r²SCANh gives Sr2SnGe3(PO4)6 (P-1) a density of 3.96 g/cm³ and an energy above competing phases of 38 meV/atom.
r2SCAN predicts that orthorhombic TlCaReO₅ (thallium calcium rhenium oxide) (Cmcm) has a density of 6.56 g/cm³, an energy above competing phases of -14 meV/atom and a cohesive energy of 5.33 eV/atom.
r²SCAN+rVV10 gives cubic PbSn₆GeTe₈ (Fm3̄m) a density of 6.68 g/cm³, an energy above competing phases of 13 meV/atom and a cohesive energy of 3.27 eV/atom.
r2SCAN gives monoclinic Li₅Ag₄AuSc₆In₄O₂₀ (C2/m) a density of 5.79 g/cm³ and an energy above competing phases of 54 meV/atom.
r²SCAN+rVV10 gives InGaTe2 (R3m) a density of 5.50 g/cm³, an energy above competing phases of 25 meV/atom and a cohesive energy of 3.06 eV/atom.
r2SCAN gives orthorhombic FeNi₂Te (iron nickel telluride) (Amm2) a density of 8.18 g/cm³, an energy above competing phases of 83 meV/atom, a cohesive energy of 4.14 eV/atom and a states at Fermi level of 0.55 per eV per atom.
r2SCAN predicts that Co2SiN3 (Cmc21) has a density of 5.11 g/cm³, an energy above competing phases of 149 meV/atom, a cohesive energy of 5.10 eV/atom and a states at Fermi level of 0.18 per eV per atom.
vdW-DF3-opt2 gives orthorhombic AsP (Pnma) a density of 4.01 g/cm³, an energy above competing phases of 72 meV/atom and a states at Fermi level of 0.16 per eV per atom.
r2SCAN predicts that orthorhombic Sr₈O₇(O₂) (Pmma) has a density of 4.92 g/cm³, an energy above competing phases of 22 meV/atom and a cohesive energy of 5.15 eV/atom.
r²SCAN+rVV10 gives Na5Mg10In4GaTe20 (I-4) a density of 4.08 g/cm³, an energy above competing phases of 26 meV/atom and a cohesive energy of 3.03 eV/atom.
r2SCAN predicts that orthorhombic LuHf₂ZrC₂N₂ (Pmma) has a density of 11.15 g/cm³, an energy above competing phases of 23 meV/atom, a cohesive energy of 7.51 eV/atom and a states at Fermi level of 0.15 per eV per atom.
r2SCAN predicts that monoclinic Ac₂GaAlO₆ (actinium gallium aluminum oxide) (P2₁/m) has a density of 7.72 g/cm³, an energy above competing phases of 149 meV/atom and a cohesive energy of 6.19 eV/atom.
r²SCAN+rVV10 gives hexagonal Sc₄N₃Br (P6₃/mmc) a density of 4.65 g/cm³, an energy above competing phases of 99 meV/atom, a cohesive energy of 6.03 eV/atom and a states at Fermi level of 0.44 per eV per atom.
r²SCAN+rVV10 gives Hf2TaTe2 (I4/mmm) a density of 11.07 g/cm³, a cohesive energy of 5.99 eV/atom and a states at Fermi level of 0.385 per eV per atom.
r²SCANh gives Sr5Cu12HgSi6Se24 (C2) a density of 5.05 g/cm³ and an energy above competing phases of 50 meV/atom.
r2SCAN predicts that rhombohedral YBO₃ (R3̄c) has a density of 4.13 g/cm³, an energy above competing phases of 32 meV/atom and a cohesive energy of 7.11 eV/atom.
r²SCAN+rVV10 predicts that uzonite (As₄S₅) has a density of 3.36 g/cm³, an energy above competing phases of 9 meV/atom and a cohesive energy of 3.23 eV/atom. Measurements on it find a density of 3.41 g/cm³ (uzonite, from X-ray cell).
PBEsol gives alpha-LaB₃O₆ a density of 4.26 g/cm³ and an energy above competing phases of 29 meV/atom. Experimentally, it has a density of 4.18 g/cm³ (monoclinic, single crystal).
r²SCAN+rVV10 predicts that monoclinic MgGaP₁₂ON₂₁ (P2₁/m) has a density of 3.54 g/cm³, an energy above competing phases of 4 meV/atom and a cohesive energy of 4.87 eV/atom.
r2SCAN gives tetragonal Zn₂SiS₄ (I4̄) a density of 3.40 g/cm³ and an energy above competing phases of 25 meV/atom.
rev-vdW-DF2 predicts that rhombohedral Sc₂CCl₂ (R3̄m) has a density of 3.20 g/cm³ and an energy above competing phases of -43 meV/atom.
r2SCAN gives Sr2ZnTiO5 (Ima2) a density of 5.03 g/cm³, an energy above competing phases of 58 meV/atom and a cohesive energy of 5.57 eV/atom.
r²SCAN+U+rVV10 gives triclinic Mn₂TiSi₄O₁₂ (P1̄) a density of 3.33 g/cm³ and an energy above competing phases of 64 meV/atom.
r2SCAN gives cubic Nb-W compound Nb₃W₅ (Im3̄m) a density of 15.04 g/cm³, an energy above competing phases of 12 meV/atom, a cohesive energy of 7.44 eV/atom and a states at Fermi level of 0.44 per eV per atom.